Computed values

formula & symmetry & theory & softest optical mode frequency at q = 0 (negative if unstable) [cm^-1] \\
\hline
NiTa$_{2}$O$_{6}$ & P$\bar{1}$, triclinic & PET-OMat-S (machine-learned potential) & 74.21 \\